First-principles data

formula; case; method; remark; result
a-In-Ga-O (cation ratio In:Ga = 1:2); "O atom (of a hydroxyl; neighbours Ga at 2.08 Å (which has 5 O), Ga at 2.13 Å (5 O), In at 2.20 Å (6 O); H at 1.000 Å; 1.0 Å from the defect) at interstitial H (charge +1; as a hydroxyl; nearest metals In at 2.5 Å, In at 2.5 Å, In at 2.7 Å, Ga at 2.7 Å and Ga at 2.7 Å)"; LAK on r2SCAN geometries; "such values missed their lab check; a learned potential made the glass"; "¹⁷O quadrupole coupling constant (C_Q) -5.14 MHz; asymmetry parameter of the nuclear quadrupole interaction 0.52"
a-In-Zn-O (cation ratio In:Zn = 2:1); "O atom (bonded to 1 In and 3 Zn; 2.98 Å from the defect) at an O vacancy holding one H (charge +1; as H on metal; the missing O was bonded to 1 In and 2 Zn; nearest metals Zn at 1.9 Å, In at 1.9 Å, Zn at 2.4 Å, In at 3.4 Å and In at 3.5 Å)"; LAK on r2SCAN geometries; "such values missed their lab check; a learned potential made the glass"; ¹⁷O quadrupole coupling constant (C_Q) -2.86 MHz
a-In-Ga-O (cation ratio In:Ga = 2:1); "O atom (bonded to 3 In; 3.66 Å from the defect) at interstitial H (charge +1; as a hydroxyl; nearest metals In at 2.6 Å, In at 2.8 Å, In at 2.8 Å, Ga at 3.3 Å and In at 3.6 Å)"; DFT-r2SCAN; "such values missed their lab check; a learned potential made the glass; the sign means little, as η is near 1"; "¹⁷O quadrupole coupling constant (C_Q) 3.21 MHz; asymmetry parameter of the nuclear quadrupole interaction 0.92"
a-In-Zn-O (cation ratio In:Zn = 1:2); "O atom (of a hydroxyl; neighbours Zn at 1.99 Å (which has 3 O), In at 2.17 Å (6 O), In at 2.30 Å (6 O); H at 1.025 Å; 1.03 Å from the defect) at interstitial H (charge -1; as a hydroxyl; nearest metals Zn at 2.3 Å, Zn at 2.5 Å, In at 2.6 Å, In at 2.6 Å and In at 2.8 Å)"; HSE06 on r2SCAN geometries; "such values missed their lab check; a learned potential made the glass; it may ionize in a larger cell; metals trap two of the electrons, and in HSE06 such forms are almost never as stable as charge +1; includes a lasting rearrangement of the glass"; "¹⁷O quadrupole coupling constant (C_Q) -2.90 MHz; asymmetry parameter of the nuclear quadrupole interaction 0.31"
non-crystalline In–Ga–Zn oxide with [In]:[Ga]:[Zn] = 2:3:1; "O atom (bonded to 2 In and 1 Ga; 3.11 Å from the defect) at interstitial H (charge -1; as a hydroxyl; nearest metals Ga at 2.3 Å, Zn at 2.5 Å, Zn at 2.8 Å, Ga at 2.9 Å and In at 2.9 Å)"; DFT-r2SCAN; "such values missed their lab check; a learned potential made the glass; it may ionize in a larger cell; metals trap two of the electrons, and in HSE06 such forms are almost never as stable as charge +1"; "¹⁷O quadrupole coupling constant (C_Q) 5.63 MHz; asymmetry parameter of the nuclear quadrupole interaction 0.39"
a-Ga-Zn-O (cation ratio Ga:Zn = 1:2); "O atom (bonded to 4 Zn; 2.81 Å from the defect) at an O vacancy (charge +2; the missing O was bonded to 2 Ga and 2 Zn; nearest metals Zn at 2.1 Å, Ga at 2.2 Å, Ga at 2.5 Å, Zn at 2.6 Å and Zn at 3.1 Å)"; HSE06 on r2SCAN geometries; "such values missed their lab check; a learned potential made the glass; includes a lasting rearrangement of the glass; the sign means little, as η is near 1"; ¹⁷O quadrupole coupling constant (C_Q) -0.84 MHz
amorphous In-Ga oxide (In:Ga = 3:1); O atom (bonded to 2 In and 2 Ga at 1.88 to 2.38 Å), defect-free, quenched sample 5; LAK on r2SCAN geometries; "such values missed their lab check; a learned potential made the glass"; ¹⁷O quadrupole coupling constant (C_Q) 2.76 MHz
amorphous In-Ga oxide (In:Ga = 1:5); O atom (bonded to 3 Ga at 1.82 to 1.92 Å), defect-free, quenched sample 6; r2SCAN with semicore states; "such values missed their lab check; a learned potential made the glass"; ¹⁷O quadrupole coupling constant (C_Q) 4.07 MHz
a-In-Zn-O (cation ratio In:Zn = 1:5); O atom (bonded to 3 In and 1 Zn at 2.06 to 2.22 Å), melt-quench model no. 4, without defects; r2SCAN with semicore states; "such values missed their lab check; a learned potential made the glass; the sign means little, as η is near 1"; ¹⁷O quadrupole coupling constant (C_Q) 2.67 MHz
amorphous In-Ga-Zn oxide (In:Ga:Zn = 3:2:1); O atom (bonded to 1 In and 2 Ga at 1.81 to 2.10 Å), defect-free, quenched sample 3; r2SCAN with semicore states; "such values missed their lab check; a learned potential made the glass"; ¹⁷O quadrupole coupling constant (C_Q) 5.50 MHz
a-Ga-Zn-O (cation ratio Ga:Zn = 1:1); "O atom (bonded to 1 Ga and 2 Zn; 2.54 Å from the defect) at an O vacancy with one H 2.2 Å away (charge -1; as H on metal; the missing O was bonded to 2 Ga and 2 Zn; the metals nearest to the vacant site are Ga at 1.4 Å, Ga at 1.6 Å, Zn at 2.1 Å, Zn at 2.6 Å and Zn at 2.7 Å)"; LAK on r2SCAN geometries; "such values missed their lab check; a learned potential made the glass; metals trap two of the electrons"; ¹⁷O quadrupole coupling constant (C_Q) 4.82 MHz
InGaZnO₄ in the amorphous phase; "O atom (bonded to 2 In and 2 Zn; 2.68 Å from the defect) at an O vacancy with one H 4.2 Å away (charge -1; as H on metal; the missing O was bonded to 2 In, 1 Ga and 1 Zn; the metals nearest to the vacant site are In at 1.6 Å, In at 2.0 Å, Zn at 2.2 Å, Ga at 3.3 Å and Ga at 3.4 Å)"; DFT-r2SCAN; "such values missed their lab check; a learned potential made the glass; metals trap two of the electrons, and in HSE06 such forms are almost never as stable as charge +1; the sign means little, as η is near 1"; "¹⁷O quadrupole coupling constant (C_Q) -2.50 MHz; asymmetry parameter of the nuclear quadrupole interaction 1"